{"compound": "CdZn4SSe4", "space_group": "R3m, no. 160", "method": "GAM", "mean electron effective mass [m_e]": 0.10}
{"compound": "Zr3IrZnNiAl3", "space_group": "P-6, no. 174", "method": "SOGGA", "formation energy [eV/atom]": -0.69}
{"compound": "orthorhombic germanium(II) sulfide", "space_group": "Pnma, no. 62", "system": "+0.8% [001] uniaxial strain", "method": "LDA", "remark": "doubtful: it relaxed to a cell whose proportions differ from the given one's by over 8%", "lowest optical phonon at the zone centre (negative if imaginary) [cm⁻¹]": 55.06}
{"compound": "Sc4Se5S", "space_group": "Pm", "method": "vdW-DF2", "volume [Å³/atom]": 26.0}
{"compound": "hexagonal magnesium boronitride", "system": "+1.6% (10-10) biaxial strain", "method": "AM05", "calculated smallest direct gap [eV]": 1.475}
{"compound": "ZrGa2 intermetallic", "space_group": "P6/mmm, no. 191", "method": "SOGGA", "density of states within about 0.2 eV of the Fermi level [states/eV per atom]": 0.186}
{"compound": "strontium lead hafnium oxide (SrPbHf2O6)", "space_group": "Imm2, no. 44", "system": "keeping the BaPbHf2O6 lattice", "method": "HSE06+BSE", "refractive index at 589 nm with excitons": 2.380}
{"compound": "LiTaPtCd intermetallic", "space_group": "F-43m, no. 216", "method": "LDA", "hole mass (harmonic mean over directions) [m_e]": 0.340}
{"compound": "MgZnSi2Sb3P", "space_group": "P1, no. 1", "system": "+1.6% [001] uniaxial strain", "method": "PET-MAD-S 1.6+D3(BJ) (machine-learned potential)", "volume [Å³/atom]": 26.0}
{"compound": "MgCN2", "space_group": "P63/mmc", "system": "+6.75% shear strain between [1-100] and [0001]", "method": "HISS", "calculated band gap [eV]": 5.69}
{"compound": "TeAsF", "space_group": "P3m1", "method": "rVV10", "remark": "doubtful: it relaxed to a cell whose proportions differ from the given one's by over 8%; without LO-TO splitting", "highest zone-center phonon frequency [cm-1]": 244}
{"compound": "Hf2Pt2S2Te5Se", "space_group": "Cm, no. 8", "method": "LDA", "remark": "doubtful: it includes the strain energy of another functional's geometry", "formation energy [eV/atom]": -0.69}
{"compound": "MnRhPtIn intermetallic", "space_group": "F-43m, no. 216", "method": "HSE06", "remark": "without LO-TO splitting", "highest zone-center phonon frequency [cm-1]": 205}
{"compound": "ZnSc2Zr intermetallic", "space_group": "P4/mmm, no. 123", "method": "HSE06", "remark": "doubtful: it includes the strain energy of another functional's geometry", "formation energy [eV/atom]": -0.20}
{"compound": "chalcopyrite magnesium germanium diphosphide", "system": "shear strain of +2.25% between the [100] and [001] directions", "method": "r²SCAN", "remark": "without LO-TO splitting", "highest zone-center phonon frequency [cm-1]": 389}
{"compound": "Ti4C2AsP", "space_group": "P-6m2, no. 187", "method": "r2SCAN-L", "volume [Å³/atom]": 13.0}